DFT results

Calculations on TiPBr in P3m1 (-1.5% biaxial strain in the (0001) plane, other dimensions held) with PBE+D3(BJ) yield a minimum optical phonon frequency ω$_{min}$ at the Γ point (imaginary modes negative) of 121.3 cm-1.
With PET-OMAD-S (machine-learned potential), we obtain for tetragonal PbC$_{3}$ in P$\bar{4}$m2, #115 (on the lattice of GeC3) a Voigt–Reuss–Hill shear modulus of 90.00 GPa, a VRH Young's modulus of 253.8 GPa, an elastic stiffness coefficient c$_{11}$ of 581.3 GPa, an elastic stiffness coefficient c$_{12}$ of 420.1 GPa, an elastic stiffness coefficient c$_{13}$ of 423.6 GPa and an elastic stiffness coefficient c$_{33}$ of 530.4 GPa.
Calculations on monoclinic Al$_{2}$Ga$_{2}$SiO$_{8}$ in C2/m, #12 with r2SCAN meta-GGA yield a minimum optical phonon frequency ω$_{min}$ at the Γ point (imaginary modes negative) of 163.3 cm-1, a ⟨ε$_{∞}$⟩ of 3.166 and a zero-frequency electronic refractive index (directional average) of 1.779.
With r2SCAN meta-GGA, we obtain for tetragonal Ir$_{5}$NbTa$_{2}$Ti$_{2}$ in P4/mmm, #123 a near-Fermi-level density of states (DOS, window half-width ≈ 0.2 eV) of 0.714 states/eV per atom.
Calculations on fcc Ni (+1.5% biaxial strain in the (111) plane, other dimensions held) with MEAM (force field) yield an elastic strain energy of 6.680 meV per atom and an average in-plane stress (tensile positive) of 6.265 GPa.
With mBJ, we obtain for CdFeC2O6 in R-3 a max. atomic spin moment m$_{s}$ of 3.748 μ_B.
With SevenNet-0 (machine-learned potential), we obtain for monoclinic CoFe$_{3}$B$_{4}$ in Pm, #6 a mean atomic volume of 8 Å³/atom.
With DFT (PBEsol), we obtain for CuAu-I-type GaSb$_{0.5}$As$_{0.5}$ (+1.6% biaxial strain in the (100) plane) a mean atomic volume of 26 Å³/atom.